{"compound": "amorphous InGaZnO4 of low density (5.24 g/cm³)", "system": "O atom (of a hydroxyl; neighbours Ga at 1.88 Å (which has 4 O), In at 2.17 Å (5 O); H at 0.977 Å; 0.98 Å from the defect) at interstitial H (charge +1; as a hydroxyl; nearest metals Ga at 2.3 Å, Zn at 2.5 Å, In at 2.6 Å, Ga at 2.8 Å and Zn at 3.4 Å), 1 eV broadening, energy scale calibrated to ZnO's measured peak", "method": "LAK with a full core hole on r2SCAN geometries", "remark": "not checked against measurements; a learned potential made the glass; includes a lasting rearrangement of the glass", "absolute height of the 1st of 2 peaks in the oxygen K-edge absorption spectrum [Mb]": 1.32, "cross section at the 2nd of 2 maxima in the O K-edge NEXAFS [Mb]": 1.12}